First-principles data

Crystal  Space group  Functional  Result
Pt$_2$RhTa  P4/mmm  r2SCAN  nearest-neighbour Pt–Pt distance 2.75 angstrom; nearest-neighbour Ta–Rh distance 2.75 angstrom
elpasolite LuNaCs$_2$F$_6$  -  r2SCAN  shear modulus of elasticity 21.5 GPa; tensile modulus 54.5 GPa; Poisson ratio (ν) 0.27; density 5.32 g cm⁻³; K 39.2 GPa; universal elastic anisotropy index 0.00
PtTeS  C2/m  r²SCAN+rVV10  N(E$_F$) 0.19 per eV per atom
ordered TaSe$_{1.5}$S$_{0.5}$  P$\bar{6}$m2  r²SCAN+rVV10  nearest-neighbour Ta–S distance 2.50 angstrom; nearest-neighbour Ta–Se distance 2.59 angstrom